Calculated properties

Crystal & Symmetry & Case & Theory & Remark & Result \\
\hline
Ti & P63/mmc & interstitial O, most stable site, O next to 6 Ti, O taken from H2O with release of H2 & RPBE on rescaled r2SCAN geometries & the same calculation in r2SCAN missed its lab check on heats of solution & solution energy without ZPE correction -2.72 eV; heat of solution with the ZPE correction calculated in r2SCAN -2.93 eV \\
α-Al2O3 & - & (La_Al + V_O) complex, q = 0 & r2SCAN & such values missed their lab check & initial-state O 1s BE shift vs. pristine bulk (one atom at 3.2 Å from the defect center, lower-valued of 2 distinct environments there) -0.54 eV; initial-state O 1s core-level shift (CLS, binding-energy scale) from pristine bulk for one atom in the shell 3.2 Å from the defect center, higher in value of the shell's 2 site classes 0.11 eV; initial-state EB(defective) − EB(pristine) for O 1s, averaged over 2 atoms 3.3 Å from the defect center 0.03 eV; initial-state O 1s core-level binding energy shift relative to the pristine crystal for an atom 4.5 Å from the defect center -0.30 eV; initial-state O 1s core-level binding energy shift relative to the pristine crystal for an atom 4.9 Å from the defect center -0.33 eV \\
the reaction SiHBr3* → SiBr3* + H* on Mo(110) & - & - & harmonic transition-state theory on optB88-vdW//rev-vdW-DF2 & the same calculation in rev-vdW-DF2 missed its lab check on barriers; it probably has a faster way to split; the saddle is mainly another motion than the bond's breaking; further bonds break past the saddle & log10 of the rate constant of the forward reaction in s⁻¹ at 200 °C 9.9; log10 of the rate constant of the forward reaction in s⁻¹ at 300 °C 10.3; log10 of the rate constant of the forward reaction in s⁻¹ at 400 °C 10.6; log10 of the reverse rate coefficient in s⁻¹ per surface site at 300 °C, for unit coverages of the reacting species -1.8; log10 of the reaction probability per incident gas molecule at 300 °C 0.0 \\
clean Cu(111) surface & - & reaction [C2H3O2]* + MoCl5 → Cl* + [C2H3O2]MoCl4* at a full inhibitor layer of acetic acid (bound by AcOH → C2H3O2* + ½ H2; 6.7 per nm²), less one molecule per cell,, 1.48 nm² surface unit cell & optB88-vdW//r2SCAN+rVV10 & not checked against measurements; from a constrained structure, not a true saddle; the top may be a constrained point on the way into the layer & ETS relative to the separated reactants -0.76 eV \\
neutral Co atom interacting with a neutral Rh atom in vacuum & - & lowest-energy state found, zero impact parameter, as a function of c.m. collision energy & scalar-relativistic LDA & not checked against measurements & distance of closest approach r0 at E = 1000 eV 0.601 Å; distance of closest approach r0 at E = 3000 eV 0.4274 Å \\
methylated amorphous SiO2 with 2.8 Si-CH3/nm² and 1.4 OH/nm² (model of SiOCH) & - & reaction O-H* + Ru(EtCp)(NC4H4) → O-Ru(NC4H4)* + EtCpH (Ru(EtCp)(NC4H4) = (ethylcyclopentadienyl)(pyrrolyl)ruthenium), 1.45 nm² surface unit cell & r2SCAN+rVV10 & one patch of a glass that a learned potential made; the slab may have a lower form & H–C separation at the saddle point for the bond that forms 1.15 Å; Ru–O separation at the saddle point for the bond that forms 2.79 Å; dTS(O–H) of the bond cleaved in the reaction 1.78 Å; TS imaginary frequency (lower bound) 258 1/cm \\
CuAl2 & I4/mcm & Pt_Al defect & r2SCAN + defect scattering theory & not checked against measurements & average residual resistivity per at.% over crystal directions, dilute limit 8.27 μΩ cm per at.%; Δρ0,a/c in the dilute limit 8.79 μΩ cm per at.%; residual resistivity increase per at.% of defects along [001], dilute limit 7.24 μΩ cm per at.% \\
HfO2 (polar orthorhombic, Pca2_1) co-doped with Y on 6.25% and Si on 3.12% of cation sites, with charge-compensating vacancies on 1.56% of the O sublattice & - & σ = 0, single SQS configuration, Hf29Y2SiO63 & LDA & - & average low-frequency dielectric constant at constant strain 22.1; long-axis (a) static dielectric constant, strain-clamped 19.2; ε22^S (static) 23.4; clamped static relative permittivity along the polar axis c 23.6 \\
an O vacancy in amorphous In-Ga-Zn oxide (In:Ga:Zn = 1:1:2) & - & mean over samples & DD-PBE0 + transition-state theory with r2SCAN prefactors & a learned potential made the glass; not checked against measurements & base-10 logarithm of the defect diffusivity in cm²/s at 100 °C in the +2 charge state -18.5; base-10 logarithm of the defect diffusivity in cm²/s at 200 °C in the +2 charge state -14.8; base-10 logarithm of the defect diffusivity in cm²/s at 300 °C in the +2 charge state -12.5; base-10 logarithm of the defect diffusivity in cm²/s at 400 °C in the +2 charge state -10.9 \\
antiparallel bilayer of MoSi2N4 midway between AbBcBbA BaAcAaB and AbBcBbA CbBaBbC stacking & - & stacking sequence read from the bottom up, capital letters denote anions & HSE06-D3(BJ) on r2SCAN+rVV10 geometries & not checked against measurements; sensitive to the layer spacing, which this method didn't relax & energy relative to AbBcBbA BaAcAaB stacking 47.09 meV per unit cell \\
the gas-phase dissociative electron attachment e⁻ + GaOF → GaF + O⁻ & - & - & B2GP-PLYP-D3(BJ)//ωB97X-D3(BJ) & not checked against measurements & 0 K thermochemical limit for the reaction 1.52 eV \\
XeF2 on the monoclinic HfO2(-111) facet, hydroxylated with 2.3 terminal and 2.3 bridging OH per nm² and carrying 2.3 H2O per nm² & - & molecular adsorbate, areal density 0.76 nm⁻² & RPBE-D3//r2SCAN+rVV10 & not checked against measurements; at best metastable, as a reacted form is lower in r2SCAN+rVV10 & Ead (negative values indicate attraction to the surface) -0.46 eV \\
regular O site near the interface between amorphous InGa3Zn2O8 and amorphous Al2O3 on top of it & - & 1.1 Å into the amorphous InGa3Zn2O8 from interface 1, total charge +1, reaction: O-H → H on another O, sought towards the channel's middle & r2SCAN & one path at one site in one model; an end point may not be fully relaxed; only H's modes are counted, with one too many at the saddle; not checked against measurements & zero-point vibrational energy (ZPVE) correction to the forward barrier height, with H -0.099 eV; ZPE(TS) − ZPE(initial state), D isotope -0.070 eV; ZPE correction to the reverse activation energy (H) -0.102 eV; ZPE correction to the reverse activation energy (D) -0.072 eV; change in reaction energy due to zero-point energy, for hydrogen 0.003 eV; ΔZPE of reaction for D 0.002 eV \\
pre-reaction complex in the gas-phase reaction of HfI4 with Si(OH)(NH2)3 to give Hf(OSi(NH2)3)I3 and HI & - & singlet; second reactant: a molecular model of a silanol on nitride; surface modeled: silicon nitride & r2SCAN-D4//ωB97X-D3(BJ) & not checked against measurements & enthalpy relative to the separated reactants at 298 K -120.6 kJ mol⁻¹ \\
gas-phase reaction SiF3(hmds) → SiF3 + hmds & - & hmds: bis(trimethylsilyl)amido & a collision-limit estimate on PBE0-D3(BJ) & not checked against measurements & log10 of the upper limit to the high-pressure-limit rate constant (s⁻¹) at 200 °C -34.5; log10 of the upper limit to the high-pressure-limit rate constant (s⁻¹) at 300 °C -24.9; log10 of the upper limit to the high-pressure-limit rate constant (s⁻¹) at 400 °C -18.1 \\
InP & F-43m & Sn_In at the ISF on the (111) plane, charge state +1, relative to its bulk site on the lower-energy side of the polar fault & HSE06 on r2SCAN geometries (VASP) & not checked against measurements; uncertain by about 0.005 eV from the potential step across the fault & E_seg (hexagonal stacking, 0.4 Å from the fault midplane toward the cation face) 0.017 eV; relative energy of the site in a hexagonally stacked layer 3.0 Å from the fault centre towards the anion-terminated face 0.037 eV; relative energy of the site with local cubic stacking 3.9 Å from the fault midplane on the cation-face side -0.003 eV \\
amorphous oxide with a metal composition of In:Ga:Zn = 3:1:1 & - & O atom (bonded to 1 In and 2 Ga; 3.77 Å from the defect) at interstitial H (charge +1; as a hydroxyl; nearest metals In at 2.6 Å, In at 2.7 Å, In at 2.8 Å, Ga at 2.8 Å and In at 3.0 Å) & r2SCAN & not checked against measurements; a learned potential made the glass; without the cell's charged background, about 0.2 eV higher per unit of positive charge; with the core hole its sign may differ & O 1s binding energy shift in the initial-state approximation, relative to the O mean in the pristine film 0.25 eV; initial-state O 1s core-level binding energy shift relative to the same atom in the defect-free structure 0.03 eV \\
gaseous MnI(CO)5 & - & name: pentacarbonyliodomanganese & binary-encounter-Bethe (BEB) theory on Hartree-Fock orbitals with an ωB97M-V threshold & not checked against measurements; its ionization threshold is unsure; Hartree-Fock's electronic state may differ from DFT's & total cross section for ionization by electron impact at 70 eV 19.9 Å²; total cross section for ionization by electron impact at 100 eV 20.0 Å²; total cross section for ionization by electron impact at 200 eV 16.9 Å²; total cross section for ionization by electron impact at 500 eV 10.5 Å²; total cross section for ionization by electron impact at 1000 eV 6.53 Å² \\
surface-bound TaBr4 on aluminum-terminated Al3Ta(110) & - & - & RPBE//rev-vdW-DF2 & the same calculation in rev-vdW-DF2 missed its lab check on binding energies & adsorption free energy in the harmonic approximation at 200 °C and 10 Pa -0.45 eV; adsorption free energy in the harmonic approximation at 300 °C and 10 Pa -0.15 eV; adsorption free energy in the harmonic approximation at 400 °C and 10 Pa 0.14 eV \\
clean Si-Co-Si trilayer-terminated CoSi2(111) & - & surface Si atom (bonded to 3 Co and Si, and to N of the adsorbate; 0.1 Å above the adsorbate-free surface's top heavy atom) beside reacted SiH3(NEt2) (split into C4H12NSi (on Co and Si) and H (on Co and Si)), adsorbate coverage of 0.91 per nm² & r2SCAN on r2SCAN+rVV10 geometries & other products may be lower & net Bader charge of the silicon atom in the ground state 0.94 e; Bader charge on core-ionised Si, counting the hole's positive charge 0.07 e \\
4H-SiC & P63mc & interstitial O next to interstitial O, 4H polytype, charge -1, spin 1/2, about C1 symmetry, nucleus: O with 3 Si at 1.75 to 1.91 Å, part of the defect, 2.1 Å from the atom with the most spin & r2SCAN on HSE06 geometries & this charge is never the stable one & e²qQ/h for ¹⁷O -5.14 MHz; net spin within the atom's Voronoi cell 0.264 electrons \\
W(100) slab with a single N-for-W substitution at 4.6 Å depth & - & off-site relaxation of N & BEEF-vdW on rescaled rev-vdW-DF2 geometries & the same calculation in rev-vdW-DF2 missed its lab check on pure metals & N-on-W defect formation energy E_f (chemical potentials: gas-phase NH3 − 3/2 H2 for N, elemental solid for W) 3.23 eV \\
one Pt atom on free-standing pristine monolayer 1H-MoS2 & - & - & r2SCAN+rVV10 & not checked against measurements & through-plane migration barrier across the sheet from the landing site 4.61 eV \\
aqueous conversion of [Zn(C2H3N4)(H2O)5]⁺ (octahedral, singlet, ligand bound by 1 ring N) to [Zn(C2H4N4)(OH)(H2O)2]⁺ (tetrahedral, singlet, ligand bound by 1 ring N, protonated at ring N) & - & balanced by liquid water; ligand, in any protonation state: 3-amino-1,2,4-triazole & PBE0-D3(BJ)/SMD//B3LYP-D4 with no outer waters & not checked against measurements & ΔG°(25 °C) -17.3 kJ mol⁻¹ \\